Simulation summary

When diffusion of the pair of substitutional Ta and a vacancy on Al sites in bulk Al3Sc is calculated with DFT-PBEsol (remark: the same calculation in r2SCAN missed its lab check), the migration barrier is 1.50 eV.
When Fe diffusing interstitially in TiTaN2 (I41/amd) (ordered alloy) is calculated with RPBE on r²SCAN geometries (remark: not checked against measurements), the migration barrier (along [010]) is 0.63 eV, the migration barrier (in all three dimensions) is 0.69 eV and the solution energy at the highest saddle (against bulk Fe) is 6.10 eV.
When diffusion of the pair of substitutional Mn and a vacancy on Ni sites along the Σ5 (310)[001] symmetric tilt grain boundary in CsCl-type NiAl is calculated with DFT-PBEsol (remark: not checked against measurements; a lower path may exist), the migration barrier (along [001]) is 1.73 eV, the migration barrier (along [1-30]) is 3.73 eV, the migration barrier in the easiest direction minus the bulk's is -0.97 eV and the migration barrier in the easiest direction minus the bulk's, plus the segregation energy is -1.55 eV.
We ran PBEsol on r²SCAN geometries on Ni diffusion via vacancies in tantalum diboride (TaB2) (P6/mmm) (Ta-site substitutional–vacancy pair, vacancy also on the Ta site) (remark: not checked against measurements; activation energies built on it missed their lab check) and found that its migration barrier (within the (001) plane) is 5.09 eV, its upper bound on the migration barrier (in all three dimensions) is 7.75 eV and its top of the highest hop in which the guest moves (above the lowest guest-vacancy pair) is 5.09 eV.
We ran DFT (r2SCAN) on diffusion of the N self-interstitial along the Σ13 (510)[001] symmetric tilt grain boundary in rock-salt TiN (remark: not checked against measurements) and found that its migration barrier (along [001]) is 1.10 eV.
When diffusion of the interstitial C along the coincidence interface of C54 TiSi2(001) with N-terminated wurtzite AlN(000-1) (coincidence cell of 4:9 surface cells, in-plane misorientation 0.1°, AlN slab strained by 2.5% and 1.9%, a axis shortest and c axis longest) is calculated with DFT-PBEsol (remark: the same calculation in r2SCAN missed its lab check; an idealized interface), the migration barrier (along [110]) is 1.90 eV, the migration barrier (in the plane, perpendicular to [110]) is 2.17 eV, the migration barrier in the easiest direction minus the bulk's is 0.95 eV and the migration barrier in the easiest direction minus the bulk's, plus the segregation energy is -1.21 eV.
We ran RPBE on r²SCAN geometries on Be diffusion via vacancies in OsAl (Pm-3m) (Al-site substitutional–vacancy pair, vacancy also on the Al site) (remark: not checked against measurements; an upper bound; activation energies built on it missed their lab check) and found that its migration barrier (in all three dimensions) is 3.36 eV and its top of the highest hop in which the guest moves (above the lowest guest-vacancy pair) is 2.86 eV.
We ran DFT (r2SCAN) on Mg diffusion via vacancies in pentatitanium trisilicide (Ti5Si3) (P63/mcm) (Ti-site substitutional–vacancy pair, vacancy also on the Ti site) (remark: not checked against measurements; a structure wasn't relaxed in its final electronic state; activation energies built on it missed their lab check) and found that its migration barrier (along [001]) is 2.93 eV, its upper bound on the migration barrier (in all three dimensions) is 3.38 eV and its top of the highest hop in which the guest moves (above the lowest guest-vacancy pair) is 1.61 eV.
When diffusion of the Al vacancy along the coincidence interface of Al-terminated θ-CuAl2(001) with Ta-terminated WC-type TaN(0001) (3:15 lattice match, 15° rotation, strains of 0.1% and -3.7% in TaN) is calculated with DFT (r2SCAN) (remark: this method missed its lab check; an idealized interface), the migration barrier (along [010]) is 1.07 eV, the migration barrier (along [-100]) is 1.07 eV, the migration barrier in the easiest direction minus the bulk's is 0.52 eV and the migration barrier in the easiest direction minus the bulk's, plus the segregation energy is -0.44 eV.
When Ga diffusion via vacancies in Ti2AlC (P63/mmc) (Al-site substitutional–vacancy pair, vacancy also on the Al site) is calculated with DFT (r2SCAN) (remark: not checked against measurements; activation energies built on it missed their lab check), the migration barrier (within the (001) plane) is 0.89 eV and the top of the highest hop in which the guest moves (above the lowest guest-vacancy pair) is 0.68 eV.
We ran DFT-PBEsol on interstitial W in WSi2 (I4/mmm) (remark: the same calculation in r2SCAN missed its lab check on diffusion in compounds; its lowest form is W on Si's site plus Si interstitial; a lower path may exist) and found that its migration barrier (in the basal plane) is 1.50 eV, its saddle-point energy relative to the unreconstructed defect (in the basal plane) is 0.02 eV, its migration barrier (along c) is 2.71 eV and its saddle-point energy relative to the unreconstructed defect (along c) is 1.22 eV.
When Au diffusing interstitially in rutile germanium(IV) oxide (path: the lowest for long-range travel along one line, charge +3) is calculated with hybrid DFT (HSE06) (remark: not checked against measurements), the migration barrier is 0.94 eV, the migration volume (positive if pressure raises the barrier) is 3.5 Å³, the slope of the migration barrier with tensile biaxial strain in the (001) plane is -379 meV/% and the slope of the migration barrier with tensile strain under uniaxial stress along [100] is -104 meV/%.